Calculated properties

[r2SCAN+U] strontium lanthanum titanium oxide (Sr₃LaTi₂O₈) (space group P1): mean Bader basin volume (Sr) = 16.4 Å³, mean Bader basin volume (La) = 18.8 Å³, mean Bader basin volume (Ti) = 7.1 Å³, mean Bader basin volume (O) = 14.0 Å³
[DFT-r2SCAN] intermetallic MnPd₅Cu₄ (space group P4/mmm): mean Bader basin volume (Mn) = 10.9 Å³, mean Bader basin volume (Pd) = 16.1 Å³, mean Bader basin volume (Cu) = 11.0 Å³
[DFT-r2SCAN] ytterbium yttrium sulfide (YbY₂S₄) (space group I-42d): mean Bader basin volume (Yb) = 15.1 Å³, mean Bader basin volume (Y) = 14.3 Å³, mean Bader basin volume (S) = 25.4 Å³
[DFT-r2SCAN] intermetallic YMg₁₄Fe (space group Amm2): mean Bader basin volume (Y) = 21.6 Å³, mean Bader basin volume (Mg) = 19.4 Å³, mean Bader basin volume (Fe) = 53.3 Å³